Simulation summary

We ran HSE06 on r2SCAN+rVV10 geometries on zinc blende AlN with Ga on 4.17% of the cation sites and Gd on 4.17% of the cation sites (stress-free, one quasi-random Al44Ga2Gd2N48 cell) (remark: not checked against measurements) and found that its energy referenced to the wurtzite polymorph is 53.8 meV per formula unit.